First-principles data

Task: estimate the GGA-PBEsol result for Pb₃SnSe₂Te₂ [No. 160].
Answer: lowest zone-center optical phonon frequency (negative if imaginary) 38.21 1/cm, orientation-averaged phonon thermal conductivity at 300 K 1.115 W m-1 K-1, lattice thermal conductivity perpendicular to the c axis at 300 K 1.075 W m-1 K-1, lattice contribution to the c-axis thermal conductivity at 300 K 1.196 W m-1 K-1 and isotopically pure lattice thermal conductivity κ_pure at 300 K, averaged over x, y and z 1.118 W m-1 K-1